| formula | space group | system | measured | functional | remark | result |
|---|---|---|---|---|---|---|
| WPI | P6_3mc | 2D form, 2 monolayers | - | r²SCAN+rVV10 | - | cleavage energy 1.07 J/m² |
| Fe2BaPAs(100) | I4mm | film thickness 3.9 Å | - | RPBE | doubtful | IP 3.91 eV |
| Ga2InAl3Sb6 | P1 | - | - | DFT-r2SCAN | - | atomic volume 30.2 Å3/atom |
| monoclinic zirconium dioxide(010) | - | film thickness 10.4 Å | - | DFT-PBEsol | - | average nearest-neighbor distance ⟨dNN⟩ 2.035 angstrom; slab thickness d between the centres of the outermost atoms 9.434 angstrom; min. internuclear distance 1.920 angstrom |
| B2Te5 | I4/m | - | - | DFT-r2SCAN | - | formation enthalpy 0.17 eV per atom |
| Se | P3121 | neutral Li interstitial, 27-atom cell, from the pure elements | - | PBE+D3(BJ) | - | formation energy -0.59 eV |
| AlBN2(11-20) | P3m1 | film thickness 5.7 Å | - | DFT-PBEsol | - | calculated direct band gap 2.319 eV |
| Co3Si2 | P-6m2 | - | - | r²SCAN+rVV10 | - | total magnetic moment per atom 0.48 μB/atom |
| B20 nickel monosilicide(001) | - | film thickness 8.9 Å | NiSi (Pnma): work function 4.84 eV | DFT (LDA) | - | electron work function 4.86 eV |
| rock-salt hafnium carbide(001) | - | film thickness 11.6 Å | HfC (phase not stated): mean surface energy 2.13 J/m² (1723 K, multiphase equilibrium) | r²SCAN+SOC | - | γ_surf 1.88 J/m² |
| ordered Ga0.5Al0.5As(11-20) | P3m1 | film thickness 8.0 Å | - | HSE06@PBE | - | CBM depth below vacuum 3.58 eV |
| zircon-type ScAsO4 | I41/amd | (110) surface, 4.8 Å film | - | DFT (LDA) | - | CBM depth below vacuum 5.04 eV |